{"formula": "ordered Ga0.125Al0.875N", "sg": "Cm", "case": "Mg_Al, 2a site at (0.09, 0, 0.67)", "xc": "r2SCAN with HSE06 band edges", "remark": "further charges may be stable", "full width at half maximum of the emission band at 300 K for electron capture at charge 0 [eV]": 0.53}
{"formula": "CaIn2S4", "sg": "Cccm", "case": "In_i", "xc": "r2SCAN with HSE06 band edges", "remark": "further charges may be stable", "full width at half maximum of the emission band at 300 K for electron capture at charge +2 [eV]": 0.36}